trigonal Pt2Ni3Si4 (P3m1) by PET-OMat-S (machine-learned potential) -> bulk modulus K 148 GPa
triclinic C10H7P3 (P-1) by rVV10 -> bulk modulus K 12 GPa
Mo3B4 (Immm) by HSE06 -> bulk modulus K 336 GPa
monoclinic PbCd2S3 (C2/c) by PET-OMAD-S (machine-learned potential) -> bulk modulus K 64 GPa
hexagonal NbIr2 (P6/mmm) by MACE-MPA-0 (machine-learned potential) -> bulk modulus K 281 GPa
cubic TaMo3 (Fm-3m) by PET-OMat-S (machine-learned potential) -> bulk modulus K 236 GPa
SrMgPd2Zn (I-4m2) by PBEsol -> bulk modulus K 71 GPa
cubic Cs2NaInF6 (Fm-3m) by r²SCAN -> bulk modulus K 40 GPa
orthorhombic Ni2Cu7 (Immm), in the unit cell of Ag2Cu7 by PBEsol -> bulk modulus K 70 GPa
orthorhombic BaCaCdSb2 (Cmc21) by PET-OMAD-S (machine-learned potential) -> bulk modulus K 35 GPa
Rb2ZnCl2Br2 (I4/mmm) by SevenNet-l3i5 (machine-learned potential) -> bulk modulus K 15 GPa
cubic Cs2CeI6 (Fm-3m) by PET-OMat-S (machine-learned potential) -> bulk modulus K 6 GPa